## isolated He⁰–Cr⁰ atom pair, lowest-lying state found, unrestricted orbitals
scalar-relativistic r²SCAN results
net number of unpaired spins (0.25 Å apart): 2
net number of unpaired spins (0.3 Å apart): 2
net number of unpaired spins (0.35 Å apart): 2
net number of unpaired spins (0.4 Å apart): 2
net number of unpaired spins (0.45 Å apart): 0.00
net number of unpaired spins (0.5 Å apart): 0.00

## isolated N⁰–Bi⁰ atom pair, lowest-lying state found, unrestricted orbitals
scalar-relativistic CCSD(T) results
remark: unlike r2SCAN's
net number of unpaired spins (0.4 Å apart): 0.00
net number of unpaired spins (0.45 Å apart): 0.00
net number of unpaired spins (0.5 Å apart): 0.00

## isolated Mo⁰–Hg⁰ atom pair, lowest-lying state found, unrestricted orbitals
scalar-relativistic Hartree-Fock results
remark: unlike r2SCAN's
net number of unpaired spins (0.7 Å apart): 4
net number of unpaired spins (0.8 Å apart): 4
net number of unpaired spins (1 Å apart): 4
net number of unpaired spins (1.1 Å apart): 4
net number of unpaired spins (1.2 Å apart): 4
net number of unpaired spins (1.5 Å apart): 6

## a free neutral Zr atom, lowest spin-unrestricted state found
scalar-relativistic LDA results
net number of unpaired spins: 2

## isolated Kr⁰–Cs⁰ atom pair, lowest-lying state found, unrestricted orbitals
scalar-relativistic PBE0 results
remark: unlike r2SCAN's
net number of unpaired spins (1.1 Å apart): 1

## isolated Co⁰–Te⁰ atom pair, lowest-lying state found, unrestricted orbitals
scalar-relativistic ωB97M-V results
remark: unlike r2SCAN's
net number of unpaired spins (1.2 Å apart): 1

## isolated H⁰–K⁰ atom pair, lowest-lying state found, unrestricted orbitals
scalar-relativistic Hartree-Fock results
remark: unlike r2SCAN's
net number of unpaired spins (0.2 Å apart): 0.00
net number of unpaired spins (0.9 Å apart): 2

## isolated Ne⁰–V⁰ atom pair, lowest-lying state found, unrestricted orbitals
scalar-relativistic r²SCAN results
net number of unpaired spins (1.5 Å apart): 5
net number of unpaired spins (1.6 Å apart): 5
net number of unpaired spins (1.8 Å apart): 5
net number of unpaired spins (2 Å apart): 5
net number of unpaired spins (2.2 Å apart): 5
net number of unpaired spins (2.4 Å apart): 5

## isolated N⁰–Ca⁰ atom pair, lowest-lying state found, unrestricted orbitals
scalar-relativistic r²SCAN results
remark: the basis may hold a barely bound electron too tightly
net number of unpaired spins (0.5 Å apart): 1

## isolated N⁰–O⁰ atom pair, lowest-lying state found, unrestricted orbitals
scalar-relativistic CCSD(T) results
remark: unlike r2SCAN's
net number of unpaired spins (0.15 Å apart): 1

## isolated Mg⁰–Mo⁰ atom pair, lowest-lying state found, unrestricted orbitals
scalar-relativistic PBE0 results
remark: unlike r2SCAN's
net number of unpaired spins (2 Å apart): 6

## isolated Al⁰–Sn⁰ atom pair, lowest-lying state found, unrestricted orbitals
scalar-relativistic r²SCAN results
remark: the basis may hold a barely bound electron too tightly
net number of unpaired spins (0.4 Å apart): 1